dolomite-type MnSn(BO₃)₂ was studied in r2SCAN+U, where its CBM effective mass equals 0.62 mₑ.
Within r2SCAN+rVV10, Tl2HfI6 (space group R-3) is found to have a CBM effective mass of 1.90 mₑ.
MnGe(SO4)3 (space group R3c) was studied in r2SCAN+U, where its CBM effective mass equals 0.47 mₑ.
SrHgGeSe₄ (space group Ama2, #40) was studied in r2SCAN+rVV10, where its CBM effective mass equals 0.48 mₑ.
Within r2SCAN+rVV10, C₁₂H₁₆O₇ (space group P-1, #2) is found to have a CBM effective mass of 12.00 mₑ.
Within r²SCAN, Ta₂Ru₃Si₂ (space group R3m, #160) is found to have a CBM effective mass of 0.31 mₑ.
C₁₆H₁₁NO₂ (space group P-1, #2) was studied in r2SCAN+rVV10, where its CBM effective mass equals 3.50 mₑ.
Within r2SCAN+rVV10, chalcopyrite ZnGeSb₂ (space group I-42d, #122) is found to have a CBM effective mass of 0.07 mₑ.